{"compound": "CCCHCHO adsorbed on Cu(111)", "method": "rev-vdW-DF2", "remark": "this method missed its lab check", "formation energy relative to CH₄(g), H₂O(g) and H₂(g) [eV]": 6.57}
{"compound": "aqueous Si-Si bond oxidation reaction SiF₃-SiH₃ + H₂O₂ (cluster model of silicon)", "system": "3 further explicit waters, etchant at 1 mol/L, multistep oxidation", "method": "ωB97M-V/SMD//B3LYP-D4", "remark": "this method missed its lab check; the change with temperature is unreliable", "ΔG‡ at 80 °C (maximum rise in G from the reactants or any prior minimum) [kJ mol⁻¹]": 73.9, "log10 of the Eyring rate constant per bond (s⁻¹) at 80 °C and 1 M etchant": 1.9}